With HSE06, we obtain for NaLa₅Te₈ (I-4, No. 82) a net spin moment of 0.00 Bohr magnetons per atom. Calculations on LaFeAl₄ (Pmma, No. 51) with r²SCAN yield a net spin moment of 0.00 Bohr magnetons per atom. With r2SCAN+rVV10, we obtain for YIrGe (Pnma, No. 62) a net spin moment of 0.00 Bohr magnetons per atom. Calculations on δ-GaSe (P63mc) with r2SCAN+D4 yield a net spin moment of 0.00 Bohr magnetons per atom.